DFT results

hybrid DFT (HSE06) run on O_i near the SiO2/Si0.5Ge0.5(001) interface, Si0.5Ge0.5 strained to Si, site 0.9 Å into the Si0.5Ge0.5 layer from interface 2, 0 charge state bonded to 1 Ge + 1 Si, -2 charge state bonded to 2 Si (remark: one site in one model; shallow levels aren't counted) finished: stable charge state q for E_F anywhere in the Si0.5Ge0.5 band gap = 0.00 e